DFT (PBEsol) predicts that Ca1 Ga2 Si2 (space group P4mm) (remark: doubtful: the k-mesh, or the interpolation on it, may be too coarse) has a density of states within about 0.2 eV of the Fermi level of 0.145 states/eV per atom. DFT (r2SCAN) predicts that Si1 Sn2 (space group Imma) (-0.5% uniaxial strain along [010]) has a density of states within about 0.2 eV of the Fermi level of 0.060 states/eV per atom, an energy relative to the unstrained cell of 0.213 meV/atom and a uniaxial stress, positive in tension of -0.435 GPa. DFT (PBE) gives Ca2 Li1 Mg1 (space group Fm-3m) (-0.5% biaxial strain in the (001) plane) a density of states within about 0.2 eV of the Fermi level of 1.098 states/eV per atom, a mean Fermi velocity of 4.370 10⁵ m/s, an energy relative to the unstrained cell of 0.125 meV/atom and a mean in-plane stress, positive in tension of -0.095 GPa. WC predicts that N2 Ta1 Zn1 (space group P-6m2) has a density of states within about 0.2 eV of the Fermi level of 0.440 states/eV per atom and a mean Fermi velocity of 3.518 10⁵ m/s.